SnGe2N4 (Imma), -1% biaxial strain in the (001) plane; r2SCAN+rVV10; electron effective mass: 0.18 m_e
trigonal Te (P3_121), biaxially strained by +1% in the (0001) plane, cell otherwise fixed; PBE (remark: doubtful: the gap is so narrow that the bands may be inverted); electron effective mass: 0.06 m_e [experimental value: unstrained Te (P3121): electron mass 0.08 m_e]
SnGe2SiO8 (Immm); PBE; electron effective mass: 0.25 m_e
Ba3Ti2SnO9 (Cmmm), -2% biaxial strain parallel to (001); PBE (remark: doubtful); electron effective mass: 1.54 m_e
Sn2SSe, two-dimensional (2D) nanosheet; PBE; electron effective mass: 0.19 m_e
SnZnO2 (P4mm); LDA+U (remark: doubtful); electron effective mass: 0.34 m_e
Cd3ZnS4 (Pm), +0.5% biaxial strain parallel to (001); PBEsol; electron effective mass: 0.12 m_e
Ge5SnN8 (Pm), -0.5% biaxial strain parallel to (100); r²SCAN; electron effective mass: 0.23 m_e